## ilmenite-type calcium tin oxide, (10-11)-oriented surface, 13.6 Å film
r²SCAN results
surface energy γ: 1.46 J m-2

## TaNb2O6 in P4_2/mnm, (001)-oriented surface, 8.7 Å film
GGA-PBEsol results
electronic density of states near the Fermi level (within about 0.2 eV): 0.441 states/eV per atom

## Ca3PbCu4As4F4 in I4mm
PET-MAD-S 1.6 (machine-learned potential) results
cell volume per atom: 17.1 Å³/atom

## In3GaP2Sb2 in P1, gallium-site silicon, 1 in 4
mBEEF results
remark: doubtful: it includes the strain energy of another functional's geometry
ΔE_sub: 1.31 eV